Calculated properties

compound & space group & method & result \\
\hline
Ni5O8 & R-3m & r²SCAN & largest local moment 1.58 Bohr magnetons; magnetisation μ_0M 0.00 T; energy of the lowest non-ferromagnetic order relative to the ferromagnetic state -173 meV per magnetic atom \\
CrGe2 & P6222 & r²SCAN & bulk modulus B 66 GPa \\
spinel CdLu2S4 & - & r²SCAN+rVV10 & bulk modulus B 74 GPa \\
(010) Ag2BaSiTe4 surface & I222 & r²SCAN & VBM depth below vacuum 4.97 eV \\